LiGeBO$_4$ (space group I$\bar{4}$)
functional: r2SCAN+rVV10
net magnetic moment: 0.00 μB per atom

PtPd$_4$Hf$_3$Na (space group P4/nmm)
functional: r2SCAN+rVV10
net magnetic moment: 0.00 μB per atom

Sn$_4$Pb$_5$Te$_{10}$ (space group C2/m)
functional: PBEsol
net magnetic moment: 0.00 μB per atom

Y$_3$SbAs$_2$ (space group P$\bar{3}$m1)
functional: r2SCAN+rVV10
volume: 26.1 Å³ per atom

Al$_8$MgBa$_3$ (space group P4/mmm)
functional: r²SCAN
net magnetic moment: 0.09 μB per atom

CaNi2 (space group P6/mmm)
functional: r²SCAN
net magnetic moment: 0.04 μB per atom

PdNiO$_4$ (1 0 0) (space group P2/c)
functional: HSE06, with the vacuum from r2SCAN+rVV10
ionisation energy by HSE06 at the most stable face: 9.21 eV
electron affinity by HSE06: 6.70 eV

B2 PdZr (space group Pm$\bar{3}$m)
functional: r²SCAN
density: 8.82 g/cm³
cohesive energy: 5.47 eV/atom
states at Fermi level: 1.085 per eV per atom

InRh$_2$Zr$_2$ (2 0 1) (space group P4/mbm)
functional: r²SCAN
remark: on (201), nearest to Rh
energy of CH4's fragments side by side in r2SCAN: -0.09 eV

lutetium(III) telluride (space group Fddd), interstitial H atom
functional: r2SCAN+rVV10, against HSE06's band edges
defect's donor level, below the conduction-band bottom: 0.64 eV
interstitial hydrogen's acceptor level above the valence-band top: 0.47 eV
defect's deepest level, from the nearer band edge: 0.47 eV

HfO2: monoclinic HfO2 with 3 O added, in charge state −2, structure 8d24aa
functional: our DFT code (PBEsol)
energy from the start: 0.13 eV

CdLiCsS$_2$ (space group I$\bar{4}$m2), neutral missing Cd atom, Cd-rich limit
functional: r2SCAN+rVV10
formation energy: 3.50 eV

ZnBa$_2$TeO$_6$ (1 1 0) (space group Fm$\bar{3}$m)
functional: band alignment in G0W0 (on r2SCAN's bands)
ionisation energy by G0W0: 7.87 eV
electron affinity by G0W0 at the most stable face: 4.67 eV

AuRhMg$_2$ (1 0 0) (space group P4/mmm)
functional: RPBE
remark: relaxed again to a volume 11% larger than its try's
adsorption energy of C by RPBE: 1.62 eV
adsorption energy of CH3 by RPBE: 0.87 eV
adsorption energy of C less that of CH3 by RPBE: 0.75 eV

K$_2$SiF$_6$:Mn4+ (P = 8 GPa)
functional: our DFT code and PySCF (cRPA)
⁴T2 absorption: 2.489 eV
Stokes shift of ⁴T2: 0.394 eV
emission energy: 1.385 eV

InGeTaO$_6$ (space group P312)
functional: r²SCAN
net magnetic moment: 0.00 μB per atom

CoTlS$_2$ (0001) (space group R$\bar{3}$m), non-spin-polarized
functional: r2SCAN+rVV10
work function: 3.47 eV

BiBa$_2$ (1 0 1) (space group I4/mmm)
functional: PBE
work function: 2.15 eV

glaserite-type V$_2$YK$_3$O$_8$
functional: r²SCAN
density: 3.17 g/cm³
energy above competing phases: 6 meV/atom
cohesive energy: 5.57 eV/atom

AlGa$_3$Sb$_4$ strained by +0% and capped with Al$_3$InAs$_3$Sb, cation layer first
functional: VASP (PBE)
remark: positive if it keeps its carrier in the second material
valence band offset: 0.501 eV
conduction band offset: -0.264 eV

Si: the Si(001) surface with 1 B and 2 Si added, structure 1501f7
functional: our DFT code (PBEsol)
energy from the start: -0.75 eV

PbAs$_2$O$_6$ (space group P$\bar{3}$1m)
functional: r2SCAN+rVV10
mean electron effective mass: 0.39 electron masses

Rh$_2$W (space group Cmcm)
functional: r²SCAN
net magnetic moment: 0.00 μB per atom

SiC: 4H-SiC with 1 Al and 3 C added, and 3 Si removed, structure cf08c8
functional: our DFT code (PBEsol)
energy from the start: -12.46 eV